DFT results

1. Si2Cl6* → 2 SiCl3* at the Si-terminated tetragonal MoSi2(112) surface covered beforehand by 4.8 Br per square nanometre, cell cross-section 1.24 nm^2: harmonic transition-state theory on RPBE//rev-vdW-DF2 (remark: the surface itself rearranges; the layer rearranges into a higher form than its reference, and a lower one may exist; the barrier may be too low, as DFT didn't follow the whole path; DFT didn't follow the whole path; may be too fast, as any rise to the separated fragments isn't counted; the reactant is unbound in this method, so this means little) base-10 logarithm of the forward reaction rate constant in s⁻¹ at 200 °C -38.1, base-10 logarithm of the forward reaction rate constant in s⁻¹ at 300 °C -29.3, base-10 logarithm of the forward reaction rate constant in s⁻¹ at 400 °C -23.2
2. breakdown of SiClOCH(CH3)2 already adsorbed on Si/Ti-terminated Ti5Si3(0001) into CH3CH(CH3)O* and SiCl*: harmonic transition-state theory on RPBE//rev-vdW-DF2 (remark: the program warned about an electronic state; the barrier may be too low, as DFT didn't follow the whole path) base-10 logarithm of the forward reaction rate constant in s⁻¹ at 200 °C 8.2, base-10 logarithm of the forward reaction rate constant in s⁻¹ at 300 °C 9.1, base-10 logarithm of the forward reaction rate constant in s⁻¹ at 400 °C 9.7, lg(k_rev/s⁻¹) at 300 °C, site-normalised, unit coverages 5.5
3. the reaction iPr-amd* → CH3CH(CH2)NC(CH3)NCH(CH3)CH3* + H* on Ni/Si-terminated NiSi(010) (axes b < a < c), iPr-amd: N,N'-diisopropylacetamidinate: harmonic transition-state theory on rev-vdW-DF2 (remark: this method missed its lab check on barriers) base-10 logarithm of the forward reaction rate constant in s⁻¹ at 200 °C 3.1, base-10 logarithm of the forward reaction rate constant in s⁻¹ at 300 °C 4.7, base-10 logarithm of the forward reaction rate constant in s⁻¹ at 400 °C 5.9, lg(k_rev/s⁻¹) at 300 °C, site-normalised, unit coverages 0.2
4. reaction IrCp(CO)2* + O* → Ir(cyclo[CCHCHCHCH])(CO)2* + OH* on Ir(100): harmonic transition-state theory on rev-vdW-DF2 (remark: this method missed its lab check on barriers; an adsorbate's ring lies on the surface, and has nearly left its metal) log10 of the forward rate constant in s⁻¹ at 200 °C, per site at unit coverages -0.7, log10 of the forward rate constant in s⁻¹ at 300 °C, per site at unit coverages 1.7, log10 of the forward rate constant in s⁻¹ at 400 °C, per site at unit coverages 3.4, lg(k_rev/s⁻¹) at 300 °C, site-normalised, unit coverages -4.2
5. surface reaction SiCl3F* → SiCl2F* + Cl* over ZrSi2(021), Si-terminated, axes c < a < b: harmonic transition-state theory on rev-vdW-DF2 (remark: this method missed its lab check on barriers; DFT didn't follow the whole path) base-10 logarithm of the forward reaction rate constant in s⁻¹ at 200 °C 9.7, base-10 logarithm of the forward reaction rate constant in s⁻¹ at 300 °C 10.1, base-10 logarithm of the forward reaction rate constant in s⁻¹ at 400 °C 10.4, lg(k_rev/s⁻¹) at 300 °C, site-normalised, unit coverages -3.4, log10 of the reactive sticking coefficient at 300 °C -3.3
6. CpRu(CO)2(C2H5)(ads) → CpRu(CO)2(CHCH3)(ads) + H(ads) on Ru(0001) at a C2H5 precoverage of 5.0 nm⁻², cell cross-section 1.59 nm^2: harmonic transition-state theory on r2SCAN+rVV10//rev-vdW-DF2 (remark: the same calculation in rev-vdW-DF2 missed its lab check on clean surfaces' barriers; the layer rearranges into a higher form than its reference, and a lower one may exist; the search may have missed a lower arrangement of the layer; may be too fast, as any rise to the separated fragments isn't counted) base-10 logarithm of the forward reaction rate constant in s⁻¹ at 200 °C 8.6, base-10 logarithm of the forward reaction rate constant in s⁻¹ at 300 °C 9.5, base-10 logarithm of the forward reaction rate constant in s⁻¹ at 400 °C 10.1
7. reaction SiHCl3* → SiHCl2* + Cl* on Si-terminated CoSi2(111) precovered with 6.3 CH2CHCH2 per nm², cell cross-section 1.12 nm^2: harmonic transition-state theory on r2SCAN+rVV10//rev-vdW-DF2 (remark: the same calculation in rev-vdW-DF2 missed its lab check on clean surfaces' barriers; the surface itself rearranges; the search may have missed a lower arrangement of the layer; the barrier may be too low, as DFT didn't follow the whole path) base-10 logarithm of the forward reaction rate constant in s⁻¹ at 200 °C -27.5, base-10 logarithm of the forward reaction rate constant in s⁻¹ at 300 °C -20.5, base-10 logarithm of the forward reaction rate constant in s⁻¹ at 400 °C -15.6, log10 of the reactive uptake coefficient at 300 °C, excluding site blocking by the layer -33.0
8. CHCCHCHCO(ads) → CHCHCCH(ads) + CO(ads) on Pt(111): harmonic transition-state theory on rev-vdW-DF2 (remark: this method missed its lab check on barriers) base-10 logarithm of the forward reaction rate constant in s⁻¹ at 200 °C 6.6, base-10 logarithm of the forward reaction rate constant in s⁻¹ at 300 °C 7.9, base-10 logarithm of the forward reaction rate constant in s⁻¹ at 400 °C 8.7, lg(k_rev/s⁻¹) at 300 °C, site-normalised, unit coverages 3.0
9. reaction Mo(PhMe)2* → Mo(cyclo[C(CH2)CHCHCHCHCH])(PhMe)* + H* on Mo(110) precovered with 9.1 O per nm², cell cross-section 1.75 nm^2: harmonic transition-state theory on RPBE//rev-vdW-DF2 (remark: includes a transfer of charge that depends on the cell, and is probably overstated; the barrier may be too high, as the path starts above the reactants' lowest state; the layer rearranges into a higher form than its reference, and a lower one may exist) base-10 logarithm of the forward reaction rate constant in s⁻¹ at 200 °C -11.7, base-10 logarithm of the forward reaction rate constant in s⁻¹ at 300 °C -7.5, base-10 logarithm of the forward reaction rate constant in s⁻¹ at 400 °C -4.5
10. reaction TiCpCl2* → TiCl2* + (Cp)* on Si-terminated TiSi(210) (axes b < c < a): harmonic transition-state theory on optB88-vdW//rev-vdW-DF2 (remark: the same calculation in rev-vdW-DF2 missed its lab check on barriers; DFT didn't follow the whole path) base-10 logarithm of the forward reaction rate constant in s⁻¹ at 200 °C 2.2, base-10 logarithm of the forward reaction rate constant in s⁻¹ at 300 °C 4.1, base-10 logarithm of the forward reaction rate constant in s⁻¹ at 400 °C 5.5, lg(k_rev/s⁻¹) at 300 °C, site-normalised, unit coverages 8.9
11. reaction Ti(CH3)2Cp2* → Ti(cyclo[CCHCHCHCH])(CH3)2(Cp)* + H* on Si/Ti-terminated C54-TiSi2(131) (axes a < b < c): harmonic transition-state theory on optB88-vdW//rev-vdW-DF2 (remark: the same calculation in rev-vdW-DF2 missed its lab check on barriers) base-10 logarithm of the forward reaction rate constant in s⁻¹ at 200 °C 4.3, base-10 logarithm of the forward reaction rate constant in s⁻¹ at 300 °C 5.8, base-10 logarithm of the forward reaction rate constant in s⁻¹ at 400 °C 6.8, log10 of the reactive sticking coefficient at 300 °C 0.0
12. Rh(100): Rh(CH3C(O)CHC(CH2)O)(C2H4)2* -> Rh(C2H4)2* + CH3C(O)CHC(CH2)O*: harmonic transition-state theory on RPBE//rev-vdW-DF2 (remark: the barrier may be too low, as DFT didn't follow the whole path; the saddle is mainly another motion than the bond's breaking) base-10 logarithm of the forward reaction rate constant in s⁻¹ at 200 °C 6.8, base-10 logarithm of the forward reaction rate constant in s⁻¹ at 300 °C 7.8, base-10 logarithm of the forward reaction rate constant in s⁻¹ at 400 °C 8.4, lg(k_rev/s⁻¹) at 300 °C, site-normalised, unit coverages 3.4